{"compound": "bare monoclinic HfO2(-111)", "system": "reacted MoF6 (split into F5Mo (on Hf and O) and F (on Hf)), coverage 0.76 per nm²", "method": "r2SCAN on r2SCAN+rVV10 geometries", "remark": "other products may be lower", "adsorbate-induced vacuum level shift relative to the adsorbate-free surface [eV]": 0.66}
{"compound": "amorphous-phase Ga2O3", "system": "reaction Ga-O + H2O → Ga-OH + H-O of one molecule with one Ga-O bond, at one 1.79 Å bond picked for a low product, with the attacked Ga bonded to 4 O, and the leaving O to 2 Ga at an angle of 103° to the bond, in the product", "method": "r2SCAN+rVV10", "remark": "a learned potential made the glass; other bonds change too; the attacked bond doesn't fully break", "net atomic charge on the attacked Ga (Bader) [e]": 1.99, "Bader charge on the leaving O atom [e]": -1.27, "q_Bader(O of the molecule) [e]": -1.29, "q_Bader(transferred H) [e]": 0.64}
{"compound": "one N atom replacing one O atom in a-In2O3", "system": "mean over sites, Fermi level at the conduction band minimum, against ½N2 and ½O2", "method": "DD-PBE0", "remark": "a learned potential made the glass; not checked against measurements, and a related check on crystals missed", "formation energy in charge state +1 [eV]": 5.19, "formation energy in charge state -1 [eV]": 4.13}
{"compound": "bare Si(100), with buckled dimers (p(2×2))", "system": "band of the symmetric C-H stretch of CH3 bonded to Si (3 modes per cell) at the reacting site after the step SiMe3(NMe2) → SiMe3* + NMe2*, 1.2 nm² cell", "method": "r2SCAN+rVV10", "remark": "the product may have lower forms", "harmonic wavenumber of the lowest mode in the band [cm-1]": 2987, "upper end of the band's harmonic frequency range [cm-1]": 3010}
{"compound": "gaseous CClBr", "system": "name: bromochloromethylene", "method": "ωB97M-V//ωB97X-D3(BJ)", "positive-ion energy change on relaxing from the neutral's geometry [eV]": -0.83, "energy change on structural relaxation of the anion after vertical electron attachment [eV]": -0.34}
{"compound": "amorphous indium gallium zinc oxide with an atomic ratio of In:Ga:Zn = 2:1:2", "system": "Ga atom (bonded to 4 O; 3.78 Å from the defect) at an O vacancy holding two H (charge 0; as two H on metals; the missing O was bonded to 2 In, 1 Ga and 1 Zn; nearest metals Zn at 1.9 Å, In at 2.2 Å, Ga at 2.3 Å, In at 2.6 Å and Zn at 3.1 Å)", "method": "LAK on r2SCAN geometries", "remark": "such values missed their lab check; a learned potential made the glass; includes a lasting rearrangement of the glass; the sign means little, as η is near 1", "⁷¹Ga quadrupole coupling constant (C_Q) [MHz]": 9.6}
{"compound": "perovskite SrTiO3 supercell of 4 formula units with 1 Ti replaced by In and another 1 by Ta", "system": "lowest arrangement found, stress-free, space group P1, pseudocubic axes a ≤ b ≤ c, single domain at 0 K and fixed strain", "method": "r2SCAN+rVV10 with PBEsol's Born charges and ε∞", "remark": "this method missed its lab check; the cell is polar, so this may be a frozen ferroelectric's response; omits the quantum motion that keeps real SrTiO3 non-polar", "lowest principal static k-value": 50.4, "middle principal value of the diagonalised static permittivity tensor": 72.9, "static dielectric constant κ along the highest-permittivity principal axis": 79.7}
{"compound": "the gas-phase reaction Ta(tBu)Cl4 → TaCl4 + tBu", "method": "a collision-limit estimate on ωB97M(2)//PBE0-D3(BJ)", "remark": "not checked against measurements", "upper bound on log10(k∞/s⁻¹) at 200 °C": -1.3, "upper bound on log10(k∞/s⁻¹) at 300 °C": 2.4, "upper bound on log10(k∞/s⁻¹) at 400 °C": 4.9}
{"compound": "Si/Ti-terminated Ti5Si3(0001) with adsorbed SiClF3", "method": "detailed balance with unit sticking on RPBE//rev-vdW-DF2", "remark": "the same calculation in rev-vdW-DF2 missed its lab check on binding energies; its magnetic state may differ from rev-vdW-DF2's; the program warned about an electronic state; some starts fell apart, so it may be short-lived", "log₁₀ of the desorption rate coefficient in s⁻¹ at 200 °C": 9.2, "log₁₀ of the desorption rate coefficient in s⁻¹ at 300 °C": 10.5, "log₁₀ of the desorption rate coefficient in s⁻¹ at 400 °C": 11.4}
{"compound": "oxygen-deficient wurtzite Zn0.67Mg0.33O (6.25% of O sites vacant, no charge compensation)", "system": "stress-free, one quasi-random Zn32Mg16O45 cell, single domain", "method": "DFT (LDA)", "remark": "not checked against measurements", "e33 piezoelectric coefficient [C m⁻²]": 1.40, "e31 piezoelectric coefficient [C m⁻²]": -0.57, "e15 piezoelectric coefficient [C m⁻²]": -0.40, "e31,f [C m⁻²]": -1.33}
{"compound": "a-InGaZnO4 with interstitial O", "system": "at a site where it rests at charge 0 as a peroxide ion, with O bonded to Zn at 2.05 Å, Ga at 2.07 Å, and O bonded to Ga at 1.95 Å, Zn at 2.10 Å, In at 2.28 Å", "method": "HSE06 (relaxed in HSE06)", "remark": "a learned potential made the glass; not checked against measurements, and a related check on crystals missed; the RPA puts such levels lower in energy; one site in one model", "(2−/0) level's depth below the conduction band minimum [eV]": 1.18}
{"compound": "the gas-phase dissociation SiCpMe⁻ (rearranged) → SiCp + CH3⁻", "method": "ωB97M-V//ωB97X-D3(BJ)", "remark": "not checked against measurements", "D(0 K) [eV]": 3.15}
{"compound": "dissociation of adsorbed AlH(CH3)2F into adsorbed AlH(CH3)2 and an adsorbed F atom on Al-terminated γ-TiAl(110)", "method": "harmonic transition-state theory on RPBE//rev-vdW-DF2", "base-10 logarithm of the forward reaction rate constant in s⁻¹ at 200 °C": 4.4, "base-10 logarithm of the forward reaction rate constant in s⁻¹ at 300 °C": 5.7, "base-10 logarithm of the forward reaction rate constant in s⁻¹ at 400 °C": 6.5, "log10(k_rev/s⁻¹) at 300 °C, per site at unit coverages": 11.4}
{"compound": "amorphous indium gallium zinc oxide with an atomic ratio of In:Ga:Zn = 1:3:2", "system": "O atom (bonded to 3 In and 1 Ga; 3.87 Å from the defect) at an O vacancy (charge +2; the missing O was bonded to 1 In and 3 Ga; nearest metals Ga at 2.2 Å, In at 2.3 Å, Ga at 2.5 Å, Ga at 2.6 Å and Ga at 3.0 Å)", "method": "LAK on r2SCAN geometries", "remark": "such values missed their lab check; a learned potential made the glass", "oxygen-17 quadrupolar coupling C_Q [MHz]": -3.20}
{"compound": "amorphous hydrogenated silicon-rich nitride (SiN:H) with 13 atomic percent hydrogen (simulation cell Si52N56H16)", "system": "reaction Si-N + HF → Si-F + H-N of one molecule with one Si-N bond, at one 1.71 Å bond picked as typical, with the attacked Si bonded to 1 H and 3 N, and the leaving N to 3 Si at angles of 115° and 118° to the bond", "method": "transition-state theory on r2SCAN+rVV10", "remark": "not checked against measurements; the glass is a bond-switching model; may be several orders of magnitude too high; rough, as the saddle's unstable mode wasn't resolved; the attacked bond doesn't fully break; no tunnelling or back reaction", "log10 of the first-order rate constant in s⁻¹ at 25 °C for a molecule adjacent to the bond": -5.8, "common logarithm of the rate per bond in s⁻¹ at sorption equilibrium with 1 bar of gas at 25 °C": -11.9}
{"compound": "polar orthorhombic (Pca21) HfO2 with Ba on 9.38% of the cation sites and compensating vacancies on 4.69% of the O sites", "system": "stress-free, one quasi-random Hf29Ba3O61 cell, uniform polarization reversal with the polar and spacer layers swapping roles", "method": "r2SCAN+rVV10", "remark": "a more distorted form of the stress-free polar phase is lower; includes an atom's hop to another site", "mean distance moved by the anions relative to the cations [Å]": 0.498, "effective charge of an anion over its travel [e]": -1.93}